DFT results

Compound & Space group & System & Functional & Remark & Ionization potential [eV] \\
\hline
Li2Ba2SbBi (11-20) surface & P-6m2 & 9.8 Å film & r2SCAN & - & 3.24 \\
Pb2SnS3 & Imm2 & (100) surface, 8.3 Å film & r2SCAN & - & 4.69 \\
RaAgSF & P4/nmm & (100) surface, 6.4 Å film & r2SCAN & - & 3.77 \\
AlSiCN & P3m1 & (11-20) surface, 9.3 Å film & WC & - & 5.29 \\
Ba2CaSeO6 & Fm-3m & (110) surface, 11.5 Å film & r2SCAN & - & 5.20 \\
RbK2H2F (110) surface & I4/mmm & 11.2 Å film & revTPSS & - & 3.87 \\
BiGaSnTe & R3m & sheet, 2 layers & HSE06+D3(BJ) & doubtful & 4.06 \\
In2Ga2SSe3 & Pm & two-dimensional crystal, 1 layer & HSE06+D3 & doubtful & 6.54 \\